Simulation summary

Cs₂H₂SeSO₈ (space group #7) / DFT (PBE) (remark: doubtful: it includes the strain energy of another functional's geometry) / enthalpy of mixing ΔH_mix from the P21/c end members CsHSO₄ and CsHSeO₄: 0.723 meV/atom